## Hf2NiCu3Ga2 in P3m1, (11-20) surface, 10.3 Å film
r²SCAN results
γ_surf: 2.0 J/m^2

## AgCuS in Cmcm, #63, Mg atom occupying a Cu lattice site, dopant: Mg, 25%
N12 results
computed energy separation between the highest filled and lowest empty states: 0.000 eV